Calculated properties

reactant complex of the gas-phase reaction Ru(tmm)(CO)2 + HOSiH2OSiH2OH → RuH(OSiH2OSiH2OH)(tmm)(CO)2, singlet; second reactant: a molecular model of a pair of neighbouring silanols; surface modeled: silica; tmm: trimethylenemethane by ωB97X-D3(BJ) → Mayer bond order of the extra carbon–silicon bond connecting the two reactant fragments 0.15, overall charge on the first reactant's atoms by Hirshfeld (stockholder) partitioning 0.14 e